crystal, space group, case, functional, remark, ¹⁸³W hyperfine tensor principal value of smallest magnitude [MHz], intermediate-magnitude principal value of A(¹⁸³W) [MHz], largest-magnitude ¹⁸³W HFC principal component [MHz]
3C-silicon carbide, -, "W dopant on a Si site, 3C polytype, charge 0, spin 1, about Td symmetry, nucleus: W with 4 C at 2.03 Å, part of the defect and with the most spin", HSE06, "transition-metal guests' couplings missed their lab check; much of the isotropic part may be the PAW potential's error; the PAW potential made test molecules' isotropic parts too large; the orbital term is left out, and may be large; the isotropic part lacks core polarization; in a test radical the isotropic part was over 25% off the all-electron value", -89.0, -89.0, -89.0
monoclinic HfO2, P21/c, "Sr on Hf's site next to W on Hf's site, charge -1, spin 1/2, about C1 symmetry, nucleus: W with 7 O at 1.88 to 2.23 Å, part of the defect and with the most spin", HSE06, "transition-metal guests' couplings missed their lab check; much of the isotropic part may be the PAW potential's error; the PAW potential made test molecules' isotropic parts too large; the orbital term is left out, and may be large; the isotropic part lacks core polarization; in a test radical the isotropic part was over 25% off the all-electron value", -119, -172, -242